First-principles data

Compound; Symmetry; Theory; Result
MnAlF5; Cmcm; r²SCAN+U; "closest Al–F contact distance 1.77 Å; closest Mn–F contact distance 2.03 Å"
orthorhombic intermetallic MgZrCu3; Cmcm; DFT (r2SCAN); "Cu–Cu nearest-neighbor distance 2.47 Å; closest Mg–Cu contact distance 2.67 Å; closest Zr–Cu contact distance 2.85 Å"
orthorhombic cesium silver niobium sulfide (Cs2AgNbS4); Fddd; r²SCAN+rVV10; "closest Nb–S contact distance 2.30 Å; closest Ag–S contact distance 2.52 Å; closest Cs–S contact distance 3.52 Å"
orthorhombic K3Al2P3O12; Pna21; DFT (r2SCAN); "closest P–O contact distance 1.49 Å; closest Al–O contact distance 1.73 Å; closest K–O contact distance 2.63 Å"
cubic cesium silver copper fluoride (Cs4Ag3CuF12); Im-3m; DFT (r2SCAN); "closest Cu–F contact distance 1.92 Å; closest Ag–F contact distance 2.19 Å; closest Cs–F contact distance 3.10 Å"
monoclinic ZnBaAs2O7; P21/c; DFT (r2SCAN); "closest As–O contact distance 1.66 Å; closest Zn–O contact distance 1.99 Å; closest Ba–O contact distance 2.65 Å"
orthorhombic aluminum tin phosphide (AlSnP14); Pnma; DFT (r2SCAN); "P–P nearest-neighbor distance 2.20 Å; closest Al–P contact distance 2.41 Å; closest Sn–P contact distance 2.67 Å"
FrBa2Co2F9; R3m; r²SCAN+U; "closest Co–F contact distance 1.98 Å; closest Ba–F contact distance 2.73 Å; closest Fr–F contact distance 2.96 Å"
trigonal cerium neptunium oxide (Ce2NpO6); P-3m1; r²SCAN+U; "closest Np–O contact distance 2.34 Å; closest Ce–O contact distance 2.35 Å"
monoclinic thallium lanthanum samarium sulfide (Tl3LaSm2S6); C2/m; r²SCAN+rVV10; "closest Sm–S contact distance 2.81 Å; closest La–S contact distance 2.88 Å; closest Tl–S contact distance 3.20 Å"
orthorhombic intermetallic Sr3MgZn3; Cmcm; DFT (r2SCAN); "Zn–Zn nearest-neighbor distance 2.66 Å; closest Mg–Zn contact distance 2.92 Å; closest Sr–Zn contact distance 3.28 Å"
orthorhombic Ba5P2OSe; Cmc21; r²SCAN+rVV10; "closest Ba–O contact distance 2.43 Å; closest Ba–P contact distance 3.22 Å; closest Ba–Se contact distance 3.23 Å"
tetragonal intermetallic SrMg4In8; I4/mmm; DFT (r2SCAN); "closest Mg–In contact distance 3.02 Å; In–In nearest-neighbor distance 3.14 Å; closest Sr–In contact distance 3.55 Å"
Ba3Sn5; Cmcm; DFT (r2SCAN); "Sn–Sn nearest-neighbor distance 3.00 Å; closest Ba–Sn contact distance 3.52 Å"
rhombohedral BaLi3NaB6O12; R-3; DFT (r2SCAN); "closest B–O contact distance 1.34 Å; closest Li–O contact distance 1.88 Å; closest Na–O contact distance 2.29 Å; closest Ba–O contact distance 2.76 Å"
orthorhombic intermetallic Ca3Mg4In4; Immm; DFT (r2SCAN); "closest Mg–In contact distance 2.91 Å; closest Ca–In contact distance 3.38 Å"
hexagonal intermetallic PrAgSn; P63mc; DFT (r2SCAN); "closest Ag–Sn contact distance 2.84 Å; closest Pr–Ag contact distance 3.17 Å"
argyrodite Ag7PSe6; -; DFT (r2SCAN); "closest P–Se contact distance 2.22 Å; closest Ag–Se contact distance 2.51 Å"
monoclinic C6H8N4S; C2/c; r²SCAN+rVV10; "closest H–N contact distance 1.02 Å; closest C–H contact distance 1.08 Å; closest C–N contact distance 1.33 Å; closest C–S contact distance 1.69 Å"
Ba4CaCu2V4F28; C2; r²SCAN+U; "closest V–F contact distance 1.76 Å; closest Cu–F contact distance 1.83 Å; closest Ca–F contact distance 2.29 Å; closest Ba–F contact distance 2.58 Å"
orthorhombic intermetallic WCoRuIr; Pmmm; DFT (r2SCAN); "closest Co–Ir contact distance 2.65 Å; closest W–Ru contact distance 2.65 Å"
triclinic CuSeO4·H2O; P-1; r²SCAN+U; "closest H–O contact distance 0.98 Å; closest Se–O contact distance 1.63 Å; closest Cu–O contact distance 1.94 Å"
monoclinic intermetallic Mg4Rh2In3; C2/m; DFT (r2SCAN); "closest Mg–Rh contact distance 2.70 Å; closest Rh–In contact distance 2.76 Å"
Mg3Rh2Cu; Cmmm; DFT (r2SCAN); "closest Mg–Rh contact distance 2.61 Å; closest Mg–Cu contact distance 2.68 Å"
monoclinic copper iridium sulfide (CuIrS2); P2/m; DFT (r2SCAN); "closest Cu–S contact distance 2.16 Å; closest Ir–S contact distance 2.37 Å"
monoclinic intermetallic Y2CuSn2; C2/m; DFT (r2SCAN); "closest Cu–Sn contact distance 2.60 Å; closest Y–Sn contact distance 3.09 Å"
monoclinic intermetallic Co5CuGa6; P2/m; DFT (r2SCAN); "closest Co–Ga contact distance 2.45 Å; closest Cu–Ga contact distance 2.52 Å"
orthorhombic barium indium antimonide (Ba11InSb9); Iba2; r²SCAN+rVV10; "Sb–Sb nearest-neighbor distance 2.85 Å; closest In–Sb contact distance 2.97 Å; closest Ba–Sb contact distance 3.32 Å"
orthorhombic tungsten platinum germanide (WPt2Ge3); Pmc21; DFT (r2SCAN); "closest Pt–Ge contact distance 2.47 Å; closest W–Ge contact distance 2.59 Å"
Mg2WB6; P6/mmm; DFT (r2SCAN); "B–B nearest-neighbor distance 1.74 Å; closest W–B contact distance 2.41 Å; closest Mg–B contact distance 2.43 Å"
trigonal cesium scandium indium chloride (CsScInCl6); P312; r²SCAN+rVV10; "closest Sc–Cl contact distance 2.50 Å; closest In–Cl contact distance 2.72 Å; closest Cs–Cl contact distance 3.43 Å"
C7H4Cu2N6; P212121; r²SCAN+rVV10; "closest C–H contact distance 1.08 Å; closest C–N contact distance 1.17 Å; N–N nearest-neighbor distance 1.31 Å; C–C nearest-neighbor distance 1.38 Å; closest Cu–C contact distance 1.83 Å; closest Cu–N contact distance 1.86 Å"